DFT results

## one V atom on suspended single-layer 1H-WSe₂ with one O substituting for Se on the upper side
RPBE on r2SCAN+rVV10 geometries results
remark: not checked against measurements; the path crosses beside the opening; assumes that the spin changes freely; a lower state that displaces an atom of the sheet isn't counted
through-sheet diffusion barrier from the deepest site: 1.50 eV

## interstitial O defect in the near-interface region of a SiO₂/4H-SiC(112̄0) stack, 1.1 Å into the 4H-SiC from interface 2, bonded to 2 Si at charge 0, bonded to 2 Si at charge -2, Fermi level at the VBM of 4H-SiC, against O2 molecules
hybrid DFT (HSE06) results
remark: one site in one model; the defect moves or rebonds away from this site; not checked against measurements
formation energy (q = 0): 0.57 eV

## hydroxylated (101) face of α-cristobalite SiO₂ with 4.9 OH nm⁻² present as single silanols, band of the bend of OH bonded to Si (mixed with the Si-O stretch of OH bonded to Si; motion of the slab's own bonds; the 5th highest in wavenumber of 6 such; one mode per cell) at the reacting site before the step Si-O-H* + HfCl4 → Si-O-HfCl3* + HCl (earlier: SiCl4 binds at O-H and loses Cl as HCl, then H2O replaces the grafted group's Cl with OH, releasing HCl (three times)), cell area 1.6 nm²
r2SCAN+rVV10 results
contribution of the assigned motion to the band: 50 %

## amorphous GaZnO_x (Ga/Zn = 1/1), O atom (bonded to 1 Ga and 3 Zn; 3.06 Å from the defect) at an O vacancy holding one H (charge +1; as H on metal; the missing O was bonded to 1 Ga and 2 Zn; nearest metals Zn at 1.7 Å, Zn at 2.0 Å, Ga at 2.9 Å, Ga at 3.0 Å and Ga at 3.4 Å)
LAK on r2SCAN geometries results
remark: such values missed their lab check; a learned potential made the glass
C_Q (e²qQ/h) of ¹⁷O: 3.45 MHz

## solid Hg2(S2CNEt2)4, molecular solid, P21/c, 2 f.u. per primitive cell
rev-vdW-DF2 results
mean Hg-S bond length: 2.616 Å
shortest intermolecular S···H distance: 2.74 Å
shortest intermolecular C···H distance: 2.70 Å
shortest intermolecular S···C distance: 3.54 Å
shortest intermolecular Hg···C distance: 3.85 Å

## gas-phase reaction Ru(cyclo[CHCHCHCHN])(EtCp) + Si(NH2)4 → Ru(cyclo[CHCHCHCHN])(NHSi(NH2)3) + EtCpH, second reactant: a molecular model of an amino group; surface modeled: silicon nitride; EtCpH: 1-ethylcyclopentadiene
transition-state theory with Eckart tunneling on r2SCAN-D4//ωB97X-D3(BJ) results
remark: not checked against measurements; another of the model's groups binds in the highest saddle, which may lie too low
log10 of the bimolecular rate constant in cm³/(molecule·s) at 100 °C (high-pressure limit): -39.0
log10 of the bimolecular rate constant in cm³/(molecule·s) at 200 °C (high-pressure limit): -34.2
log10 of the bimolecular rate constant in cm³/(molecule·s) at 300 °C (high-pressure limit): -31.0
log10 of the bimolecular rate constant in cm³/(molecule·s) at 400 °C (high-pressure limit): -28.7

## clean silicon (100) surface with buckled dimers in a p(2×2) arrangement, etch step CF3I(g) → CF3 (on 1 Si) + I (on 1 Si) (CF3I breaking its C-I bond), 1.18 nm² surface cell
RPBE//r2SCAN+rVV10 results
remark: not checked against measurements
initial-state adsorption energy Ead (negative for binding): -0.20 eV
product energy relative to the separated reactants: -2.34 eV
ΔE of the same dissociation, separated reactants to lowest-energy product found, bonding not necessarily as in the equation: -2.68 eV

## bare tetragonal SrTiO3(001), SrO-ended, ordered monolayer of the amine C18H39N (R-NH2 → RNH2*, R = octadecyl)
BEEF-vdW on rev-vdW-DF2 geometries results
remark: this kind of calculation missed its lab check
most favorable packing density by energy per molecule (3.3 or 4.95): 3.30 molecules/nm²

## rearranged form of amorphous Si3N4 with NH2 and NH, one impact of a neutral 50 eV Ar atom, incident along the normal, on a line that passes 1.32 Å from N 3.1 Å below the top and 1.86 Å from N 2.8 Å below the top, slab at 0 K, at the moment of the greatest force on the projectile
RPBE on r2SCAN geometries results
remark: not checked against measurements; one trajectory, not a mean; a learned potential made the glass
potential energy V (zero for the slab at rest with the projectile far away): 26.37 eV

## monoclinic ZrO2 (P21/c), Ga on Zr's site next to Si on Zr's site, charge 0, spin 1/2, about C1 symmetry, nucleus: Zr with 7 O at 2.06 to 2.22 Å, 2.22 Å from the atom with the most spin
r2SCAN on HSE06 geometries results
remark: a lower, rearranged state exists
quadrupole interaction constant eQV_zz/h for zirconium-91: -46.9 MHz
N↑ − N↓ in the atom's Voronoi cell: -0.011 electrons

## aqueous germanium–hydrogen bond oxidation in the Ge(GeH₃)(SiH₃)₂–H cluster model of SiGe with H₂O₂ as the oxidant, one-step oxidation pathway at c_etchant = 1 M, model with 3 additional explicit H₂O
ωB97M-V/SMD//B3LYP-D4 results
remark: this method missed its lab check; B3LYP-D4 and ωB97M-V disagree, so the saddle may be misplaced; probably too high, as this functional overestimates saddles with a long O-O bond; ωB97M-V's barriers for Ge and SiGe are far above those from measured etch rates
gas-phase ΔEel part of the activation Gibbs energy at 25 °C: 78.8 kJ/mol
ΔΔG‡_solv (continuum model, 25 °C): 35.3 kJ/mol
zero-point correction to the Gibbs free energy barrier at 25 °C: -5.8 kJ/mol
thermal enthalpy contribution to ΔG‡ at 25 °C: 1.4 kJ/mol
entropic contribution (−TΔS‡) to the Gibbs free energy of activation at 25 °C: 50.0 kJ/mol

## amorphous 2:2:1 indium-gallium-zinc oxide, O atom (neighbours Ga at 1.91 Å (which has 5 O), Zn at 2.08 Å (4 O), In at 2.16 Å (6 O), In at 2.17 Å (6 O)), defect-free quenched configuration #7, spectral broadening 1 eV, measured ZnO peak used as the energy calibration standard
r2SCAN with half a core hole results
remark: such values missed their lab check; a learned potential made the glass
O K-edge absorption onset at a cross section of 0.25 Mb: 532.33 eV
O K-edge XAS intensity-weighted average energy (IWAE, 528–548 eV): 538.83 eV
photon energy of the 1st of 2 absorption maxima at the oxygen K edge: 535.0 eV
O K-edge absorption peak energy (2nd of 2 peaks): 539.5 eV

## amorphous InZnO_x (In/Zn = 2/1), In atom (with a share of the trapped electrons; neighbours O at 2.15, 2.17, 2.19 and 2.33 Å; nearest metal In at 2.78 Å; 1.99 Å from the defect) at an O vacancy holding one H (charge -1; as H on metal; the missing O was bonded to 2 In and 1 Zn; nearest metals In at 1.4 Å, In at 2.0 Å, Zn at 3.1 Å, Zn at 3.2 Å and In at 3.7 Å)
HSE06 ΔSCF on r2SCAN geometries results
remark: not checked against measurements; a learned potential made the glass; metals trap two of the electrons, and in HSE06 such forms are almost never as stable as charge +1; includes a lasting rearrangement of the glass; without the cell's charged background, about 0.2 eV higher per unit of positive charge
indium 3d core-level binding energy minus its mean value in the film without defects: -0.10 eV

## adsorbate-free Pt(111), N atom (bonded to 2 C and Si, and to Pt of the surface) of intact adsorbed SiMe3(NMe2), adsorption density 0.94 nm⁻²
r2SCAN ΔSCF on r2SCAN+rVV10 geometries results
remark: its lab check passed, but had no case like this
BE(N 1s) relative to the Fermi edge with single-line experimental calibration: 398.86 eV

## amorphous 1:4:1 indium-gallium-zinc oxide, O atom (bonded to 3 Ga; to 1 In, 2 Ga and 1 Zn without the defect; 3.70 Å from the defect) at an O vacancy (charge +2; the missing O was bonded to 1 In, 1 Ga and 1 Zn; nearest metals Ga at 2.0 Å, Zn at 2.3 Å, In at 2.8 Å, Ga at 3.1 Å and Zn at 3.1 Å)
DFT (r2SCAN) results
remark: such values missed their lab check; a learned potential made the glass; includes a lasting rearrangement of the glass
C_Q (e²qQ/h) of ¹⁷O: 4.16 MHz
η (EFG): 0.51

## amorphous 2:1:1 indium-gallium-zinc oxide, O atom (neighbours In at 2.08 Å (which has 5 O), In at 2.10 Å (4 O), In at 2.27 Å (4 O), In at 2.30 Å (5 O); 2.69 Å from the defect) at an O vacancy (charge 0; the missing O was bonded to 3 In and 1 Zn; nearest metals Zn at 1.5 Å, In at 2.1 Å, In at 2.1 Å, In at 2.6 Å and In at 3.5 Å)
DFT (r2SCAN) results
remark: not checked against measurements; a learned potential made the glass; it may ionize in a larger cell; with the core hole its sign may differ
initial-state O 1s core-level binding energy shift relative to the O average in the defect-free film: 0.74 eV
initial-state O 1s core-level shift (CLS) from the same atom's binding energy in the pristine structure: 0.41 eV